DFT results

[r2SCAN+rVV10] amorphous SiO₂ surface with 4.1 OH groups per nm², loss peak (mostly the symmetric C-H stretch of CH3 bonded to N) in the infrared difference spectrum (after less before, reacting groups only, field normal to the surface, 20 cm-1 line width) of the step O-H* + (O)2Hf(C5H5)(NMe2)* → (O)3Hf(C5H5)* + HNMe2 (earlier: HfCp(NMe2)3 binds at O-H and loses NMe2 as HNMe2, then the grafted group loses NMe2 as HNMe2 to another O-H), 1.5 nm² cell (remark: such values missed their lab check in r2SCAN+rVV10; one small patch, and a learned potential made the glass; the product may have lower forms): harm. freq. = 2952 cm^-1